Computed values

formula  space group  method  result
Ni₃ZnB₂  C2/m, no. 12  r2SCAN meta-GGA  elastic modulus c46 5.3 GPa
DyIr₂B₂  Fddd, no. 70  r2SCAN meta-GGA  elastic modulus c44 44.3 GPa; elastic modulus c55 103 GPa; elastic modulus c66 80.7 GPa